Computed values

[PET-MAD-S 1.6 (machine-learned potential)] Sc2Al3InN6 (space group #12) (remark: doubtful: the cell and its end members may not have kept one structure): ΔE_mix vs. C2/m Sc5InN6 and C2/m Al5InN6 = 141.5 meV per atom